First-principles data

crystal  symmetry  method  tuned fraction of short-range exact exchange [%]  spread of the Wannier function used for tuning [Å²]
Ga2Te3  Cc  an optimally tuned hybrid (PBE-based)  31.0  3.35
BaCu2SnS4  P3121  an optimally tuned hybrid (PBE-based)  26.4  0.75
MgZn3Se4  I-42m  an optimally tuned hybrid (PBE-based)  36.3  2.85
monoclinic Ga2O3  -  an optimally tuned hybrid (PBE-based)  27.6  1.04
chalcopyrite CuGaTe2  I-42d  an optimally tuned hybrid (PBE-based)  27.7  7.45
YBO3  Cmcm  an optimally tuned hybrid (PBE-based)  32.1  1.21
Be2Ge2As3P  C2  an optimally tuned hybrid (PBE-based)  25.3  3.09
ZnBe2Se3  Cc  an optimally tuned hybrid (PBE-based)  37.2  2.51
Cd3Ti2O7  Cmc21  an optimally tuned hybrid (PBE-based)  20.9  1.72
pyrochlore Bi2Sn2O7  Fd-3m  an optimally tuned hybrid (PBE-based)  20.9  1.63
Sr6HfO8  Fm-3m  an optimally tuned hybrid (PBE-based)  28.5  1.30
KAsO3  P-1  an optimally tuned hybrid (PBE-based)  31.6  1.75
BaTi4O9  Pmmn  an optimally tuned hybrid (PBE-based)  22.7  1.18
SnS2  Fd-3m  an optimally tuned hybrid (PBE-based)  21.2  2.48
Ag2GaBO4  I-4  an optimally tuned hybrid (PBE-based)  40.2  0.73
AcN  P63mc  an optimally tuned hybrid (PBE-based)  12.7  2.80
2H-AgAlO2  -  an optimally tuned hybrid (PBE-based)  32.5  0.91
Ga2Al4O9  C2/m  an optimally tuned hybrid (PBE-based)  32.5  0.90
CdAs2  I4122  an optimally tuned hybrid (PBE-based)  22.4  4.38
In3GaP4  I-42m  an optimally tuned hybrid (PBE-based)  22.0  3.78
LiInSe2  Pna21  an optimally tuned hybrid (PBE-based)  34.0  2.35
Ga3VO7  R3m  an optimally tuned hybrid (PBE-based)  26.4  0.94
Cd2ZrO4  P4322  an optimally tuned hybrid (PBE-based)  22.9  1.74
La2SeS2  P-3m1  an optimally tuned hybrid (PBE-based)  33.7  2.82
γ-TeO2  P212121  an optimally tuned hybrid (PBE-based)  24.0  0.95
BaGa2GeSe6  P1  an optimally tuned hybrid (PBE-based)  33.1  2.60
Mg2Ga2Se4S  P-3m1  an optimally tuned hybrid (PBE-based)  38.1  2.25
Na3AlAs2  Ibam  an optimally tuned hybrid (PBE-based)  31.9  3.32
La4O4Se3  Amm2  an optimally tuned hybrid (PBE-based)  29.6  2.69
α-NbO(PO4)  -  an optimally tuned hybrid (PBE-based)  23.4  1.10
MgGeN2  I-42d  an optimally tuned hybrid (PBE-based)  23.2  1.38
tetragonal TaO(PO4)  -  an optimally tuned hybrid (PBE-based)  25.4  1.11